Computed values

orthorhombic Ba2Ge (No. 62) by r2SCAN meta-GGA → magnetization M 0.00 μ_B/atom
triclinic In2SiS3 (No. 2) by optB86b-vdW → magnetization M 0.00 μ_B/atom
triclinic Bi16Ti15RuO56 (No. 2) by r2SCAN meta-GGA (remark: the magnetic order is undecided) → magnetization M 0.02 μ_B/atom
4H-SnS2 (P63mc) by HSE06+D3 → magnetization M 0.00 μ_B/atom
monoclinic NaSn2Te3 (No. 12) by r²SCAN+rVV10 → magnetization M 0.00 μ_B/atom
MAX-phase Hf2SnN by DFT (PBEsol) → magnetization M 0.00 μ_B/atom
orthorhombic Gd3Pt4Zn4 (No. 71) by r2SCAN meta-GGA (remark: the magnetic order is undecided) → magnetization M 1.98 μ_B/atom
monoclinic In4TiO8 (No. 12) by HSE06 hybrid DFT → magnetization M 0.00 μ_B/atom